Calculated properties

Formula  Space group  System  Theory  Remark  Result
adsorbate-free Pt(111)  -  C atom (in C2H5Ga; bonded to 3 H and C) of reacted GaEt3 (split into C2H5Ga (on Pt) and 2 × C2H5 (on Pt)), 0.94 nm⁻² coverage  r2SCAN ΔSCF on r2SCAN+rVV10 geometries  not checked against measurements; other products may be lower; a charge-transfer final state, so the main line may lie higher  C 1s CLS (reference: C bonded to 3 H and C in gas-phase Et3Ga, work function φ of the adsorbate-free surface added) -0.05 eV; final-state (screening) part of the C 1s shift (relative to C bonded to 3 H and C in gaseous GaEt3, after adding the adsorbate-free surface's work function) -1.64 eV
the gas-phase abstraction Sn(CH3)4 + O → Sn(CH2)(CH3)3 + OH  -  -  PBE0-D3(BJ)//ωB97X-D3(BJ)  -  298 K reaction enthalpy -6.4 kJ/mol
monoclinic HfO2  P21/c  Mg on Hf's site, charge +1, 1 unpaired electron  r2SCAN  -  separation between magnesium and its 7th closest neighboring oxygen atom 2.40 Å
bare Au(111) substrate  -  ordered monolayer of the carboxylic acid C13H10O2 (R-COOH → RCOO* + ½ H2, R = biphenyl-4-yl)  rev-vdW-DF2  not checked against measurements; without the herringbone reconstruction; a small difference, which magnifies errors  energy change per molecule added on taking the packing density from 3.43 to 3.92 per nm² (negative if energy is released) -0.4 eV; energy change per molecule added on taking the packing density from 3.92 to 4.58 per nm² (negative if energy is released) -1.2 eV
Si(100)-(2×1):H,OH with one of each on every dimer and all OH along the same edge of the row  -  Al atom (in C6H19AlN3; bonded to 3 N, and to O of the surface) of reacted Al(NMe2)3 (turned into C6H19AlN3 (with H from the slab, on O)), 0.85 nm⁻² coverage  r2SCAN ΔSCF on r2SCAN+rVV10 geometries  its lab check passed, but had no case like this; the surface is metastable, as it has a lower form; its calibration, in a metal, may not carry over; other products may be lower  Al 2p3/2 binding energy (referenced to the vacuum level of the adsorbate-free surface, calibrated to one measured line) 77.99 eV
α-cristobalite SiO2(101) with 4.9 single silanols per nm²  -  surface O atom (bonded to Si, and to Sb of the adsorbate; 0.4 Å below the adsorbate-free surface's top heavy atom) beside the adsorbed product of the step O-SbCl2* + H2O → O-SbCl(OH)* + HCl (earlier: SbCl3 binds at O-H and loses Cl as HCl), coverage 0.61 per nm²  HSE06 ΔSCF on r2SCAN+rVV10 geometries  its lab check passed, but had no case like this; the product may have lower forms; less sure, as electrons probably drifted into a level that the hole pulls down  O 1s binding energy (referenced to the vacuum level of the adsorbate-free surface, calibrated to one measured line) 537.16 eV; ΔBE(O 1s) vs. the substrate peak -0.79 eV
parallel CdI2-type ZnBr2-on-SnS2 bilayer, AbC BcA stacked  -  stacking sequence read from the bottom up, capital letters denote anions, lattice-matched by strain  LDA  not checked against measurements  VB edge position relative to E_vac on the upper side -6.794 eV; conduction band minimum relative to the top vacuum level -5.353 eV
cyclo-CCHCH(O)CHCH_ads at the Ir(100) surface  -  -  rev-vdW-DF2  -  shortest interfacial O–Ir bond, adsorbate O to surface Ir 2.13 Å; shortest interfacial C–Ir bond, adsorbate C to surface Ir 2.07 Å; O–C bond length in the adsorbate 1.48 Å; length of the longest C-C bond within the adsorbed species 1.55 Å